MoCoNi₂Si₅ (100) [Imm2] (film 3.8 angstroms in thickness) was studied in GGA-PBEsol, where its surface energy equals 1.8 J m-2. Within HSE, Rb2PdN2O4Cl2 [Cmce] is found to have a calculated min. direct gap of 3.639 eV. The point defect S_Br (site 2 of 3) in CuFeBr₃I [P1] (on 1 of 12 sublattice sites) was studied in GGA-PBEsol, where its M_tot per cell equals 1 μ_B and its maximum site-projected spin moment equals 3.502 μ_B. LaAg₂Sn₂ (100) [I4/mmm] (film 9.0 angstroms in thickness) was studied in GGA-PBEsol (remark: doubtful), where its average DOS within approximately ±0.2 eV of the Fermi level equals 0.604 states/eV per atom. Within HSE, tantalum(III) nitride (110) [I4₁md] (film 5.1 angstroms in thickness) is found to have a surface energy of 3.3 J m-2. HfSnSSe₃ [P2/m] was studied in r2SCAN+D3(BJ), where its a-axis lattice constant equals 6.583 Å, its b equals 3.730 Å and its cell length c equals 12.35 Å. Within GGA-PBEsol, a neutral O interstitial in Tl2BiAsTe4 [P2/m] (32-atom cell, from the pure elements) (remark: doubtful: the cell's symmetry or starting geometry may have kept it from a lower structure) is found to have a defect formation energy of 0.0 eV. The point defect Ba_Sr (14-fold site) in Sr₃Ag₂ [R-3] (doped with 11.1% barium) was studied in HISS, where its average DOS within approximately ±0.4 eV of the Fermi level equals 0.650 states/eV per atom. Within LDA, the point defect Ag_Ni in Ni₃In [P6₃/mmc] (doped with 16.7% silver) is found to have a maximum site-projected spin moment of 0.000 μ_B. Within r2SCAN-L, Ti₂V₂C₃ [C2/m] is found to have an average DOS within approximately ±0.2 eV of the Fermi level of 0.409 states/eV per atom. Within TM, the point defect Zn_Mn in V₂MoMn [Fm-3m] (on 1 of 8 sublattice sites) is found to have an average DOS within approximately ±0.4 eV of the Fermi level of 0.704 states/eV per atom. Within GGA-PBEsol, ScMnGe (10-10) [P-62m] (film 11.3 angstroms in thickness) is found to have an average DOS within approximately ±0.2 eV of the Fermi level of 0.723 states/eV per atom, a spin polarization ratio near the Fermi energy of -7.66 % and a maximum site-projected spin moment of 2.769 μ_B.